| Crystal | System | Functional | Remark | Result |
|---|---|---|---|---|
| β-Si3N4 | Mn incorporated on the Si sublattice, charge -1, spin 2, about Cs symmetry, nucleus: Mn with 4 N at 1.85 to 1.93 Å, part of the defect and with the most spin | r2SCAN on HSE06 geometries | not checked against measurements; the sign means little, as η is near 1 | nuclear quadrupole coupling constant of ⁵⁵Mn 84.8 MHz |
| Ir(111) with a quarter monolayer of O adsorbed at fcc hollows in a (2×2) pattern | Cl atom (in Cl5W; bonded to W; Cl-W 2.32 Å) of reacted WCl6 (split into Cl5W (on Ir and O) and Cl (on Ir)), areal coverage of 0.98 per square nanometer | r2SCAN on r2SCAN+rVV10 geometries | other products may be lower | ground-state partial charge on Cl from Bader analysis -0.49 e; q_Bader(Cl) with the core hole (hole charge included) 0.05 e; Bader electron gain ΔN of the adsorbate in response to core ionization (overestimates the transferred charge) 0.89 |